[r²SCAN+rVV10] yttrium oxyselenide in #194: ρ = 5.58 g cm⁻³, energy relative to competing phases = -93 meV/atom, atomization energy per atom = 6.88 eV/atom
[DFT-r2SCAN] NbMo2Al in Ama2: ρ = 8.16 g cm⁻³, energy relative to competing phases = 12 meV/atom, atomization energy per atom = 5.59 eV/atom, electronic DOS g(EF) = 0.63 per eV per atom
[DFT-r2SCAN] MgGeTeO6 in P42nm: ρ = 5.75 g cm⁻³, atomization energy per atom = 4.55 eV/atom
[DFT-r2SCAN] delafossite cuprous aluminate in #166: ρ = 5.14 g cm⁻³, energy relative to competing phases = -27 meV/atom, atomization energy per atom = 5.58 eV/atom [measured: density = 5.104 g/cm³ (rhombohedral, X-ray)]
[DFT-r2SCAN] RuRh3Be16Al4 in P3m1: ρ = 4.84 g cm⁻³, energy relative to competing phases = 5 meV/atom, atomization energy per atom = 4.62 eV/atom, electronic DOS g(EF) = 0.12 per eV per atom
[r²SCAN+U] Mo₂BeO₄ in #227: ρ = 5.82 g cm⁻³
[optB86b-vdW] AgTe2 in P-3m1: ρ = 7.59 g cm⁻³, energy relative to competing phases = 24 meV/atom, electronic DOS g(EF) = 0.50 per eV per atom
[r²SCAN+rVV10] AlMgAsSe in #31: ρ = 3.50 g cm⁻³, energy relative to competing phases = 61 meV/atom, atomization energy per atom = 3.81 eV/atom
[DFT-r2SCAN] La₄BaO₆ in #63: ρ = 6.65 g cm⁻³, energy relative to competing phases = 106 meV/atom, atomization energy per atom = 6.41 eV/atom, electronic DOS g(EF) = 0.23 per eV per atom
[DFT-PBEsol] Ag3Cd3In in Ama2: ρ = 9.74 g cm⁻³, electronic DOS g(EF) = 0.27 per eV per atom
[r²SCAN+rVV10] CrYB₄ in #55: ρ = 5.21 g cm⁻³, energy relative to competing phases = -114 meV/atom, atomization energy per atom = 6.27 eV/atom, electronic DOS g(EF) = 0.04 per eV per atom [measured: density = 5.14 g/cm³ (CrYB4 type)]
[DFT-r2SCAN] Nb12PtGe3 in Fm-3: ρ = 9.28 g cm⁻³, atomization energy per atom = 6.27 eV/atom, electronic DOS g(EF) = 1.072 per eV per atom
[DFT-r2SCAN] V₅Ge₃N in #193: ρ = 7.04 g cm⁻³, energy relative to competing phases = 19 meV/atom, atomization energy per atom = 5.03 eV/atom, electronic DOS g(EF) = 0.81 per eV per atom
[DFT-r2SCAN] Ge₄W₃N₉ in #187: ρ = 8.88 g cm⁻³, energy relative to competing phases = 26 meV/atom, atomization energy per atom = 5.48 eV/atom, electronic DOS g(EF) = 0.08 per eV per atom
[DFT-r2SCAN] OsScGe in #189: ρ = 10.61 g cm⁻³, energy relative to competing phases = -60 meV/atom, atomization energy per atom = 6.04 eV/atom, electronic DOS g(EF) = 0.25 per eV per atom
[DFT-r2SCAN] orthorhombic dimolybdenum carbide: ρ = 9.09 g cm⁻³, energy relative to competing phases = -27 meV/atom, atomization energy per atom = 6.42 eV/atom, electronic DOS g(EF) = 0.52 per eV per atom [measured: density = 9.18 g/cm³ (orthorhombic, 298 K); Mo2C (β, hexagonal, P63/mmc): cohesive energy = 7.18 eV per atom (atomization energy from thermochemical data at 298 K)]